Calculated properties

monoclinic O₂Zr (P2₁/c, No. 14), lithium-for-zirconium substitution, net charge -1 e / r²SCAN (remark: such values missed their lab check, which had only other elements) / initial-state ΔBE(Zr 3d) vs. defect-free crystal (single atom at r = 3.2 Å from defect center) -0.34 eV / initial-state ΔBE(Zr 3d) vs. defect-free crystal (single atom at r = 3.3 Å from defect center) -0.10 eV / Zr 3d ΔBE (initial state, defective minus perfect crystal, 2-atom average at 3.5 Å from the defect center) -0.27 eV / initial-state ΔBE(Zr 3d) vs. defect-free crystal (single atom at r = 3.6 Å from defect center) -0.45 eV / initial-state ΔBE(Zr 3d) vs. defect-free crystal (single atom at r = 3.7 Å from defect center) -0.13 eV